Computed values

* protonolysis reaction ZrF$_{4}$(g) + HI(g) → ZrF$_{3}$I(g) + HF(g): ωB97X-D3(BJ) new Zr–I bond length in the first product 2.68 Å, Mayer bond index for the Zr-I bond formed in the first product 1.08, Hirshfeld partial charge on the Zr atom of the first product 0.88 e, d(H–F) of the new bond in the second product 0.93 Å, Mayer bond index for the H-F bond formed in the second product 0.97